Calculated properties

- Li3Cu2Al in P-3m1: isotropic Eliashberg theory in PBEsol superconducting temperature by isotropic Eliashberg theory 0.8 K
- ZrRh6Si4 in P-6m2: isotropic Eliashberg theory in PBEsol superconducting temperature by isotropic Eliashberg theory 0.0 K
- Ru2AlSi in Fm-3m: isotropic Eliashberg theory in PBEsol superconducting temperature by isotropic Eliashberg theory 0.0 K
- La2Th in I4/mmm: isotropic Eliashberg theory in PBEsol superconducting temperature by isotropic Eliashberg theory 2.5 K
- rock salt HfC: isotropic Eliashberg theory in PBEsol superconducting temperature by isotropic Eliashberg theory 0.0 K
- MoRu2Be in Fm-3m: isotropic Eliashberg theory in PBEsol superconducting temperature by isotropic Eliashberg theory 0.0 K
- MgRhSb in F-43m: isotropic Eliashberg theory in PBEsol superconducting temperature by isotropic Eliashberg theory 0.6 K
- BaSr in Pm-3m: isotropic Eliashberg theory in PBEsol superconducting temperature by isotropic Eliashberg theory 0.0 K
- LiPdTl2 in Fm-3m: isotropic Eliashberg theory in PBEsol superconducting temperature by isotropic Eliashberg theory 1.0 K
- SrAlSi in P-6m2: isotropic Eliashberg theory in r2SCAN superconducting temperature by isotropic Eliashberg theory 4.8 K; vs expt.: SrAlSi (phase not stated): superconducting temperature 5.1 K
- SrAcTl2 in Amm2: isotropic Eliashberg theory in PBEsol superconducting temperature by isotropic Eliashberg theory 1.8 K
- PdPt4PbGe in P4/mmm: isotropic Eliashberg theory in PBEsol superconducting temperature by isotropic Eliashberg theory 0.0 K
- AlB2-type LuB2: isotropic Eliashberg theory in PBEsol superconducting temperature by isotropic Eliashberg theory 0.2 K
- ZrBeB in P63/mmc: isotropic Eliashberg theory in PBEsol superconducting temperature by isotropic Eliashberg theory 0.7 K
- AuCu3-type YPt3: isotropic Eliashberg theory in PBEsol superconducting temperature by isotropic Eliashberg theory 0.0 K
- ZrTa2NbB4 in Pmm2: isotropic Eliashberg theory in PBEsol superconducting temperature by isotropic Eliashberg theory 0.0 K
- LuNiPb in F-43m: isotropic Eliashberg theory in PBEsol superconducting temperature by isotropic Eliashberg theory 1.4 K
- Re2AlSi in P4mm: isotropic Eliashberg theory in PBEsol superconducting temperature by isotropic Eliashberg theory 0.8 K
- Tc3Al in P6_3/mmc: isotropic Eliashberg theory in PBEsol superconducting temperature by isotropic Eliashberg theory 14.8 K
- ZrNb3 in P4/nmm: isotropic Eliashberg theory in PBEsol superconducting temperature by isotropic Eliashberg theory 17.8 K; vs expt.: Nb0.75Zr0.25 (alloy, bcc, Im-3m): superconducting temperature 10.6 K
- RbHg2 in Imma: isotropic Eliashberg theory in PBEsol superconducting temperature by isotropic Eliashberg theory 1.2 K
- ZrTcSi in P-62m: isotropic Eliashberg theory in PBEsol superconducting temperature by isotropic Eliashberg theory 0.0 K
- ThGeH in Cmcm: isotropic Eliashberg theory in PBEsol superconducting temperature by isotropic Eliashberg theory 1.5 K
- BiTa2S4 in R-3m: isotropic Eliashberg theory in PBEsol superconducting temperature by isotropic Eliashberg theory 3.0 K